Calculated properties

hexagonal GaN, gallium-site lithium, neutral defect with 2 unpaired electrons, concentration 1 × 10²⁰ cm⁻³, T = 300 K, RTA by HSE06 (partly with r2SCAN force constants) + T-matrix and Boltzmann transport (remark: the same calculation in r2SCAN missed its lab check; leaves out scattering by the defect's spin or reorientation; the change in the bonds probably reaches beyond the atoms calculated; from a small supercell, whose images affect the defect strongly; rough, as its distortion may be an artifact of one k-point) => phonon frequency (below which 50% of the heat is carried) 1.9 THz, phonon mean free path (below which 50% of the heat is carried) 750 nm